Computed values

According to finite-field PBEsol, those unreacted O-H bonds that were held in place (4 per cell) around the step O-HfCl3* + iPrOH → O-HfCl2(OiPr)* + HCl (earlier: HfCl4 binds at O-H and loses Cl as HCl) on Q³ α-cristobalite SiO₂(101) surface (4.9 SiOH nm⁻²) (in-plane cell area of 1.6 nm²) (remark: not checked against measurements; another conformer than in r2SCAN+rVV10; each bond is taken as a local mode) has a sum of the infrared intensities of their stretching vibrations before the step, for light polarized along the surface normal of 161 km/mol.

According to finite-field PBEsol, those unreacted O-H bonds that were held in place (17 per cell) around the step O-H* + SiPh(OMe)3 → O-SiPh(OMe)2* + MeOH on hydroxylated α-Al2O3(0001), with 15.3 bridging OH per nm² (1.4 nm² cell) (remark: not checked against measurements; the product may have lower forms; each bond is taken as a local mode) has a post-reaction IR intensity summed over their stretching modes, with the field perpendicular to the surface of 82 km/mol.

At the finite-field PBEsol level, those unreacted O-H bonds that were held in place (1 per cell) around the step O-H* + AlMe3 → O-AlMe2* + CH4 on a-InGaZnO₄ (6.9 OH/nm²) (in-plane cell area of 1.2 nm²) (remark: not checked against measurements; one small patch, and a learned potential made the glass; each bond is taken as a local mode) shows a sum of the infrared intensities of their stretching vibrations before the step, for light polarized along the surface normal of 16 km/mol.